First-principles data

When PbPtS (No. 198) is calculated with r²SCAN, the calculated least direct gap is 0.51 eV. We ran r²SCAN+rVV10 on LiAl(N₃)N (No. 31) and found that its volume is 10.6 Å³ per atom. We ran r²SCAN on PtZnSn (No. 216) and found that its mean ε2 of the transitions between bands from 800 to 2500 nm is 21.7, its mean absorption of a small sphere in water from 700 to 1350 nm is 1.6 μm² per μm³ and its mean absorption of a small sphere in water from 400 to 700 nm is 32.3 μm² per μm³. When MgCd₃Si₄P₈ (No. 9) is calculated with HSEsol, the calculated band gap with spin-orbit coupling is 2.33 eV, the density is 3.61 g/cm³ and the energy above competing phases is 2 meV/atom. When AlBN2 (I-42d) is calculated with HSE06, the formation energy is -1.16 eV per atom. When GaSCl (Pbca) is calculated with HSE06, the volume is 28.5 Å³ per atom. When TiRe2O6 (P-31m) is calculated with r²SCAN, the formation energy is -2.16 eV per atom. When BaTh₂O₅ (No. 14) (no spin) is calculated with HSE06, the volume is 15.6 Å³ per atom. When Rh₂Sn₃S₃ (No. 148) is calculated with r²SCAN+rVV10, the formation energy is -0.66 eV per atom. When W₂Re₄CN (No. 187) (gap: HSE06, wavelength: 365, period: 100, width: 30, height: 150) is calculated with Meep, on PBEsol, the wire-grid extinction ratio at 365 nm is 53.3 dB and the wire-grid transmittance at 365 nm is 57 %. We ran r²SCAN+rVV10 on the (0001) BiInS₂ surface (No. 166) and found that its surface energy is 0.28 J/m². We ran AMSET without the carriers' screening of phonons (r²SCAN's bands fitted to HSE06's, with spin-orbit coupling) on MgSb2 (I4122) (temperature: 300, bands: hse06, carriers: holes, doping: 19) and found that its Seebeck coefficient with 10¹⁹ holes per cm³ at 300 K by AMSET is 306 μV/K, its peak power factor with holes at 300 K by AMSET is 39.2 μW/(cm K²), its peak power factor with holes at 300 K by AMSET along the best axis is 42.3 μW/(cm K²), its ratio of the best axis's peak power factor with holes at 300 K by AMSET to the worst axis's at that doping is 1.3 and its peak figure of merit with holes at 300 K for an assumed lattice is 0.68. We ran r²SCAN on the (1 0 0) Nb₁₂GaGe₃ surface (No. 202) and found that its surface energy is 2.15 J/m². When AlMoO₄ (No. 65) is calculated with r²SCAN+U, the density is 5.17 g/cm³. When LiMo₄N₅ (No. 160) is calculated with anisotropic Eliashberg theory in r²SCAN, the superconducting temperature by anisotropic Eliashberg theory in r2SCAN is 30.6 K. When CuZnAuSiTe₄ (No. 82) is calculated with HSE06+D3, the calculated least direct gap is 0.92 eV and the energy above competing phases is 38 meV/atom.